Computed values

An O atom (bonded to 2 Si at 1.61 to 1.66 Å with an angle of 145°; 3.6 Å from the defect's centre; 1.6 Å into the amorphous SiO2 from the interface at the C face (000-1) of 4H-SiC) at interstitial C (charge 0; 0.4 Å into the amorphous SiO2 from the interface at the C face (000-1) of 4H-SiC) in a stack of SiO<sub>2</sub>/4H-SiC (polar faces, model 3) was studied in HSE06 ΔSCF (remark: atoms' shifts narrowly missed their lab check; one small model of the interface; a lower structure may be missing), where its O 1s binding energy shift relative to the average inside the defect-free amorphous SiO<sub>2</sub> equals -1.26 eV.
gaseous HfF(NMe2) (name: (dimethylamido)fluorohafnium) was studied in ωB97M-V without VV10//ωB97X-D3(BJ), where its μ equals 3.12 D.
Within r2SCAN, the Ga-N pair (Ga<sub>Al</sub>–N<sub>O</sub>) in α-aluminium oxide (R-3c) (charge -1, atom: Al with 1 N at 1.82 Å and 5 O at 1.87 to 2.02 Å, 1.8 Å from the defect) is found to have a net Bader charge on Al in the ground state of 2.50 e and a defect-induced change in the Bader charge on aluminum of -0.02 e.
An In atom (neighbours O at 2.10, 2.16, 2.20 and 2.32 Å; nearest metal Ga at 3.02 Å; 2.14 Å from the defect) with the most spin in its sphere at an O vacancy (charge +1; the missing O was bonded to 1 In, 1 Ga and 1 Zn; nearest metals Ga at 1.7 Å, Zn at 2.0 Å, In at 2.1 Å, In at 3.2 Å and Zn at 3.5 Å) in amorphous InGaZnO_x (In/Ga/Zn molar ratio 2/3/1) was studied in HSE06 on r2SCAN geometries (remark: a learned potential made the glass; this form is never the stable one in HSE06), where its s-like net spin within the atom's PAW radius equals 0.201 electrons, its p component of the local spin magnetization in the PAW sphere equals 0.099 electrons and its d component of the site-projected spin magnetisation (PAW sphere) equals 0.004 electrons.
Within r2SCAN on HSE06 geometries, an Au atom occupying a Si lattice site in beta-trisilicon tetranitride (charge +1, spin 1, about C1 symmetry, nucleus: N with 3 Si at 1.76 to 1.77 Å, 2.5 Å from the atom with the most spin) (remark: in a test radical the isotropic part was over 25% off the all-electron value) is found to have an isotropic part of the nitrogen-14 hyperfine tensor of 8.51 MHz and a ¹⁴N anisotropic hyperfine constant b (A∥ = a + 2b) of 5.58 MHz.
An O atom (bonded to 2 In and 1 Zn; 2.78 Å from the defect) at interstitial H (charge -1; as H on metal; nearest metals In at 2.0 Å, In at 2.0 Å, Zn at 2.4 Å, Zn at 2.9 Å and In at 3.1 Å) in InGaZnO<sub>4</sub> in a low-density amorphous state at 5.53 g/cm³ was studied in r2SCAN (remark: not checked against measurements; a learned potential made the glass; usually not the lowest form at this charge; without the cell's charged background, about 0.2 eV higher per unit of positive charge; with the core hole its sign may differ), where its initial-state O 1s core-level shift (CLS) from the mean O binding energy in the defect-free film equals -0.57 eV and its defect-induced initial-state shift in the O 1s binding energy of the same atom equals -0.06 eV.
the gas-phase dissociative electron attachment e⁻ + MoO2Cl(NEt2) → MoO2(NEt2)⁻ + Cl was studied in PBE0-D3(BJ)//ωB97X-D3(BJ) (remark: not checked against measurements), where its thermochemical threshold E<sub>th</sub>(0 K) equals 2.95 eV.
the Σ5 (310)[001] symmetric tilt grain boundary in diamond-cubic Si was studied in PBEsol (remark: not checked against measurements), where its γ<sub>GB</sub> equals 0.319 J m-2.
Randomly placed Al atoms on Ni sites in Ni2Al3 (P-3m1) (3.0 per 100 lattice sites, or 8% of the Ni sites) was studied in PBEsol, where its density ρ equals 4.67 g cm⁻³ and its volume dilatation referred to a perfect lattice of as many sites (uncertain by no less than 0.5 percentage points) equals 2.2 %.
Within rev-vdW-DF2, Bi (single atom) / free-standing pristine 1L 1H-NbS<sub>2</sub> (where it lands, in a periodic sheet of 48 atoms) is found to have a work function Φ from the vacuum level on the atom's side of 5.25 eV.
Within detailed balance with unit sticking on r2SCAN+rVV10//rev-vdW-DF2, SiH<sub>2</sub>F<sub>2</sub> on tetragonal WSi<sub>2</sub>(112) with Si termination (remark: the same calculation in rev-vdW-DF2 missed its lab check on binding energies) is found to have a log10 of the desorption rate constant in s⁻¹ at 200 °C of 12.7, a log10 of the desorption rate constant in s⁻¹ at 300 °C of 13.0 and a log10 of the desorption rate constant in s⁻¹ at 400 °C of 13.2.
Within rev-vdW-DF2, the reaction Ni(tmeda)* → Ni* + tmeda* on Ni-terminated δ-Ni2Si(100) (axes b < a < c) (tmeda: tetramethylethylenediamine) is found to have a d(Ni–N) at the transition state for the bond being cleaved of 3.72 Å, a magnitude of the imaginary frequency at the transition state in the rigid-slab approximation of 65 cm⁻¹, a total net Bader charge of the adsorbed species in the TS geometry of -0.06 e and a ΔZPE‡ (forward) of -0.07 eV.
the reaction Mo(N(CH3)2)2* → Mo(CH3NCH2)(N(CH3)2)* + H* on Si-terminated hexagonal MoSi2(10-11) was studied in r2SCAN+rVV10//rev-vdW-DF2 (remark: the same calculation in rev-vdW-DF2 missed its lab check; the barrier may be too low, as DFT didn't follow the whole path), where its activation barrier relative to the adsorbed reactant equals 0.85 eV.
Within a collision-limit estimate on PBE0-D3(BJ), the gas-phase reaction AsH2Ph → AsH2 + Ph (remark: not checked against measurements) is found to have a log10 of an upper bound on the high-pressure rate constant in s⁻¹ at 200 °C of -14.7, a log10 of an upper bound on the high-pressure rate constant in s⁻¹ at 300 °C of -9.0 and a log10 of an upper bound on the high-pressure rate constant in s⁻¹ at 400 °C of -4.9.
Within transition-state theory on rev-vdW-DF2//r2SCAN+rVV10, the reaction C5H7O2* + H* → Hacac at a full inhibitor layer of acetylacetone (enol) (bound by Hacac + OH* → C5H7O2* + H2O; 3.3 per nm²) on amorphous HfO2 with 6.7 OH per nm² (1.19 nm² cell) (remark: r2SCAN+rVV10 missed its lab check on layers' densities and losses; one patch of a glass that a learned potential made; the loss may only thin the layer) is found to have a lg(r<sub>net</sub> / s⁻¹) per site, competing pathways excluded, T = 150 °C of -6.1, a lg(r<sub>net</sub> / s⁻¹) per site, competing pathways excluded, T = 250 °C of -1.2, a lg(r<sub>net</sub> / s⁻¹) per site, competing pathways excluded, T = 350 °C of 2.0 and a lg(r<sub>net</sub> / s⁻¹) per site, competing pathways excluded, T = 450 °C of 4.0.
Within ωB97M-V//PBE0-D3(BJ), the gas-phase reaction Sn(tBu)(NMe2)3 → Sn(NMe2)3 + tBu is found to have a bond dissociation energy at 298 K (as an enthalpy) of 224.5 kJ/mol, a Gibbs free energy of reaction at 298 K and 1 bar of 164 kJ/mol, a Gibbs free energy of reaction at 500 K and 1 bar of 121 kJ/mol and a Gibbs free energy of reaction at 700 K and 1 bar of 79 kJ/mol.